Simulation summary

[r2SCAN+rVV10] one Cr adatom on Si(111):H (one H on each surface Si): nearest-neighbor H distance at the saddle point of the minimum-barrier hop = 1.87 Å, vertical distance above the clean surface's outermost atom at the saddle of the minimum-barrier hop = -0.02 Å, absolute value of the Hirshfeld-projected spin moment on the adatom, easiest-hop TS = 4.34 Bohr magnetons